unsupported 6-cation-layer Hf<sub>0.5</sub>Zr<sub>0.5</sub>O<sub>2</sub> (-111) slab cleaved from the monoclinic P21/c phase, Hf and Zr in alternate planes, bare, doped with 1 Zn for Hf and 1 O vacancy per 44 Å² cell, dopants in the outermost cation layer | r2SCAN on r2SCAN+rVV10 geometries (remark: the same calculation in r2SCAN+rVV10 missed its lab check) | dopant segregation energy referenced to the mid-film site, negative when segregation is favored -1.782 eV per Zn